{"formula": "Pb3C2Ge", "sg": "C2221", "xc": "PBE", "lattice parameter a [Å]": 5.771, "b-axis length [Å]": 16.84, "cell parameter along the c axis [Å]": 5.716, "theoretical density [g cm⁻³]": 8.588, "average nearest-neighbor distance [Å]": 2.410, "average distance between Ge and its 4 nearest neighbours [Å]": 2.685}
{"formula": "In3Al3Sb2PAs3", "sg": "P31m", "xc": "PBE", "harmonic mean of the directional hole effective masses [mₑ]": 0.151}